Simulation summary

- alpha-cristobalite SiO2 (101) surface carrying 4.9 × 10¹⁴ single silanols/cm², band of the Si-O stretch of OH bonded to Si (mixed with the bend of OH bonded to Si; motion of the slab's own bonds; the lower in wavenumber of 2 such; 2 modes per cell) at the reacting site after the step O-H* + HfCp2Me2 → O-Hf(C5H5)2Me* + CH4, 1.6 nm² cell: rev-vdW-DF2 (remark: the product may have lower forms) mean bond distance of the stretching bonds 1.637 Å